Calculated properties

| crystal | system | method | remark | result |
|---|---|---|---|---|
| bond cleavage in Mo(NH<sub>2</sub>)(CO)<sub>4</sub>* yielding Mo(NH)(CO)<sub>4</sub>* and H* on the Mo/N-terminated (001) facet of β-phase Mo<sub>2</sub>N | - | r2SCAN+rVV10//rev-vdW-DF2 | the same calculation in rev-vdW-DF2 missed its lab check; only an estimate, as no saddle converged | reaction barrier measured from the adsorbed reactant 1.19 eV |
| CHOH* → COH* + H* on the Si-terminated C54-TiSi<sub>2</sub>(111) surface | - | optB88-vdW//rev-vdW-DF2 | the same calculation in rev-vdW-DF2 missed its lab check | reaction barrier measured from the adsorbed reactant 0.76 eV |
| H atom transfer from adsorbed C<sub>2</sub>H<sub>6</sub> to the Si-terminated NiSi<sub>2</sub>(111) surface, leaving C<sub>2</sub>H<sub>5</sub>* | - | r2SCAN+rVV10//rev-vdW-DF2 | the same calculation in rev-vdW-DF2 missed its lab check | reaction barrier measured from the adsorbed reactant 1.48 eV; energy of the activated complex relative to the reactant in the gas phase 1.27 eV |
| surface reaction CH<sub>3</sub>N_ads → CH<sub>3</sub>_ads + N_ads on single-crystal Ir(111) | - | rev-vdW-DF2 | this method missed its lab check | reaction barrier measured from the adsorbed reactant 1.76 eV |
| the reaction CHCCHCHC* → CCHCHC* + CH* on Ru(10-11) | - | r2SCAN+rVV10//rev-vdW-DF2 | the same calculation in rev-vdW-DF2 missed its lab check | reaction barrier measured from the adsorbed reactant 0.56 eV |
| reaction MoCp2* → Mo(Cp)* + (Cp)* on Mo(111) | - | optB88-vdW//rev-vdW-DF2 | the same calculation in rev-vdW-DF2 missed its lab check | reaction barrier measured from the adsorbed reactant 0.55 eV |
| decomposition of adsorbed SiCl<sub>2</sub>CH<sub>3</sub> to adsorbed CH<sub>3</sub> and adsorbed SiCl<sub>2</sub> on the Cu(111) surface | - | optB88-vdW//rev-vdW-DF2 | the same calculation in rev-vdW-DF2 missed its lab check | reaction barrier measured from the adsorbed reactant 1.32 eV |
| the reaction CH2C(C)CH2* → CH2CC* + CH2* on Al-terminated Al3Ta(110) | - | optB88-vdW//rev-vdW-DF2 | the same calculation in rev-vdW-DF2 missed its lab check | reaction barrier measured from the adsorbed reactant 1.48 eV |
| surface reaction Ru(CH<sub>3</sub>C(CH<sub>2</sub>)C(CH<sub>2</sub>)CH<sub>2</sub>)(ads) → Ru(ads) + CH<sub>3</sub>C(CH<sub>2</sub>)C(CH<sub>2</sub>)CH<sub>2</sub>(ads) on RuAl(100) (Al termination) | - | rev-vdW-DF2 | this method missed its lab check; DFT didn't follow the whole path | reaction barrier measured from the adsorbed reactant 1.47 eV |
| decomposition of surface-bound CHCHC to CHC* and CH* on Ru/Si-terminated CsCl-type RuSi (110) | - | r2SCAN+rVV10//rev-vdW-DF2 | the same calculation in rev-vdW-DF2 missed its lab check | reaction barrier measured from the adsorbed reactant 1.50 eV |
| the reaction RhCl(CO)2* → RhCl(CO)* + CO* on Rh(111) precovered with 6.0 CH3 per nm² | 1.01 nm² cell | optB88-vdW//rev-vdW-DF2 | the same calculation in rev-vdW-DF2 missed its lab check on clean surfaces' barriers; the barrier may be too high, as the path starts above the reactants' lowest state; the layer rearranges into a higher form than its reference, and a lower one may exist; the search may have missed a lower arrangement of the layer | reaction barrier measured from the adsorbed reactant 0.29 eV; energy of the activated complex relative to the reactant in the gas phase -2.84 eV; difference in gas-referenced transition-state energy between the covered and clean surfaces (covered − clean) 0.42 eV |
| F atom transfer from adsorbed MoF<sub>5</sub> to the Si-terminated Mo<sub>5</sub>Si<sub>3</sub>(110) surface, leaving MoF<sub>4</sub>* | - | rev-vdW-DF2 | this method missed its lab check; it probably has a faster way to split | reaction barrier measured from the adsorbed reactant 0.04 eV; energy of the activated complex relative to the reactant in the gas phase -2.56 eV |
| SiH<sub>3</sub>OCH(CH<sub>2</sub>N(CH<sub>3</sub>)<sub>2</sub>)(CH<sub>3</sub>)* → dmap* + SiH<sub>3</sub>* on Ni(111) | dmap: 1-dimethylamino-2-propoxide | RPBE//rev-vdW-DF2 | the path may rise further; it probably has a faster way to split; only an estimate, as no saddle converged; further bonds break past the saddle; the reactant is unbound in this method, so this means little | reaction barrier measured from the adsorbed reactant 0.08 eV |
| reaction Mo(N(CH3)2)* → Mo(CH3NCH2)* + H* on Si-terminated hexagonal MoSi2(10-11) | - | optB88-vdW//rev-vdW-DF2 | the same calculation in rev-vdW-DF2 missed its lab check; the surface itself rearranges; the barrier may be too low, as DFT didn't follow the whole path | reaction barrier measured from the adsorbed reactant 0.81 eV |
| elementary step Ti(CH<sub>3</sub>)Cl<sub>3</sub>* → Ti(CH<sub>2</sub>)Cl<sub>3</sub>* + H* on the Al-terminated (110) surface of γ-TiAl | - | rev-vdW-DF2 | this method missed its lab check | reaction barrier measured from the adsorbed reactant 1.41 eV; energy of the activated complex relative to the reactant in the gas phase -0.95 eV |
| the reaction AlH3Cl* → AlH3* + Cl* on Al/Ir-terminated IrAl(110) | - | rev-vdW-DF2 | this method missed its lab check; a bond is so stretched that an adsorbate may be little more than its pieces | reaction barrier measured from the adsorbed reactant 0.72 eV |
| the reaction CH3C(CH2)CH2* → tmm* + H* on N-terminated ε-TaN(10-11) | tmm: trimethylenemethane | r2SCAN+rVV10//rev-vdW-DF2 | the same calculation in rev-vdW-DF2 missed its lab check | reaction barrier measured from the adsorbed reactant 0.66 eV |
| loss of one H atom from adsorbed CH<sub>3</sub>CH(CH<sub>2</sub>)CH<sub>3</sub> to the Al/Sc-terminated Al<sub>3</sub>Sc(111) surface, leaving CH<sub>3</sub>C(CH<sub>2</sub>)CH<sub>3</sub>* and H* | - | RPBE//rev-vdW-DF2 | - | reaction barrier measured from the adsorbed reactant 0.70 eV |
| elementary step Ta(CO)<sub>3</sub>* + * → Ta(CO)<sub>2</sub>* + CO* on Si-terminated TaSi<sub>2</sub>(10-12) | - | RPBE//rev-vdW-DF2 | - | reaction barrier measured from the adsorbed reactant 0.47 eV |
| Cl dissociation step SiClOC(CH<sub>3</sub>)(CHC(CH<sub>3</sub>)(O))(ad) → SiOC(CH<sub>3</sub>)(CHC(CH<sub>3</sub>)(O))(ad) + Cl(ad) on the Si-terminated RhSi(011) slab (MnP-type bulk cell with b < a < c) | - | r2SCAN+rVV10//rev-vdW-DF2 | the same calculation in rev-vdW-DF2 missed its lab check | reaction barrier measured from the adsorbed reactant 0.54 eV |
| reaction Co(tmeda)Cl* → CoCl* + tmeda* on Co/Si-terminated CoSi(100) | tmeda: tetramethylethylenediamine | optB88-vdW//rev-vdW-DF2 | the same calculation in rev-vdW-DF2 missed its lab check; the barrier may be far too high, as the path may not begin at the reactant's lowest pose; DFT didn't follow the whole path | reaction barrier measured from the adsorbed reactant 0.82 eV |
| surface reaction BH<sub>2</sub>Cl_ads → BH<sub>2</sub>_ads + Cl_ads on single-crystal W(110) | - | r2SCAN+rVV10//rev-vdW-DF2 | the same calculation in rev-vdW-DF2 missed its lab check | reaction barrier measured from the adsorbed reactant 0.19 eV; energy of the activated complex relative to the reactant in the gas phase -3.02 eV |
| reaction Ir(Me-amd)(CO)2* → Ir(Me-amd)(CO)* + CO* on Si-terminated IrSi(011) (axes b < a < c) | Me-amd: N,N'-dimethylacetamidinate | RPBE//rev-vdW-DF2 | - | reaction barrier measured from the adsorbed reactant 0.47 eV; energy of the activated complex relative to the reactant in the gas phase -0.95 eV |
| elementary step CHCHCHCHC* → CHCHCHC* + CH* on NiAl(110) with mixed Al/Ni termination | - | RPBE//rev-vdW-DF2 | - | reaction barrier measured from the adsorbed reactant 1.67 eV |
| H atom transfer from adsorbed CH<sub>3</sub>CCH<sub>2</sub> to the Al-terminated Al<sub>3</sub>Ti(110) surface, leaving CH<sub>3</sub>CCH* | - | RPBE//rev-vdW-DF2 | - | reaction barrier measured from the adsorbed reactant 0.67 eV |
| Ni(CO)<sub>4</sub>* dissociation to Ni(CO)<sub>3</sub>* + CO* on Si-precovered NiSi(111) (Ni/Si termination, 2.6 Si adatoms nm⁻²) | surface cell area 1.16 nm² | rev-vdW-DF2 | this method missed its lab check on clean surfaces' barriers; only an estimate, as no saddle converged | reaction barrier measured from the adsorbed reactant 0.70 eV; energy of the activated complex relative to the reactant in the gas phase 0.31 eV |
| H atom transfer from adsorbed HCO to the Si-terminated Mo<sub>3</sub>Si(110) surface, leaving CO* | - | r2SCAN+rVV10//rev-vdW-DF2 | the same calculation in rev-vdW-DF2 missed its lab check; the saddle is mainly another motion than the bond's breaking | reaction barrier measured from the adsorbed reactant 0.55 eV |
| reaction Al(C2H5)(Cp)* → Al(C2H5)* + (Cp)* on Al-terminated θ-CuAl2(001) | - | optB88-vdW//rev-vdW-DF2 | the same calculation in rev-vdW-DF2 missed its lab check; a bond is so stretched that an adsorbate may be little more than its pieces; the saddle has no imaginary mode on a rigid slab | reaction barrier measured from the adsorbed reactant 0.02 eV |